Simulation summary

[DFT (PBEsol)] PtZn4Co4 [Cm] (remark: doubtful): formation energy referenced to the I4/mmm phases of PtZn8 and PtCo8 = 29.90 meV per atom